Formula  Space group  Case  Functional  Remark  Result
BaMgIn3  I-4m2  +1% biaxial strain in the (001) plane  r²SCAN+D3(BJ)-ATM+SOC  -  volume 29.4 Å³/atom
tetragonal GeSiC$_{2}$  No. 115  -  PBEsol on HSE06 bands with spin–orbit coupling  doubtful  electron mobility at 300 K (mean over directions) 1398 cm²/(V s); electron mobility at 300 K (in the basal plane) 1055 cm²/(V s); hole mobility at 300 K (mean over directions) 394.3 cm²/(V s); hole mobility at 300 K (in the basal plane) 397.4 cm²/(V s); hole mobility at 300 K (along c) 388.2 cm²/(V s)
orthorhombic Mo$_{2}$CSi  No. 44  -  PBEsol  -  shear modulus (Hill average) 134.2 GPa; Young's modulus (Hill average) 348.9 GPa; Poisson's ratio (Hill average) 0.300; longitudinal speed of sound in a polycrystal 7.582 km/s; transverse speed of sound in a polycrystal 4.051 km/s; elastic Debye temperature 592.1 K
hexagonal Rb$_{3}$AgTe (rubidium silver telluride)  No. 176  -  SevenNet-l3i5 (machine-learned potential)  -  volume 44.4 Å³/atom
hexagonal Ti$_{4}$Al$_{3}$ intermetallic  No. 191  -  r²SCAN  -  volume 16.2 Å³/atom
D022 TaAl3  I4/mmm  +2% biaxial strain in the (001) plane  MACE-MPA-0 (machine-learned potential)  -  lowest optical phonon at the zone centre (negative if imaginary) 164.5 cm⁻¹
orthorhombic Cu$_{2}$GeSSe$_{2}$  No. 36  -  HSE06  -  calculated band gap 1.00 eV
trigonal B$_{2}$Al$_{4}$P$_{3}$As$_{3}$  No. 156  -  r²SCAN  without LO-TO splitting  highest zone-center phonon frequency 652 cm-1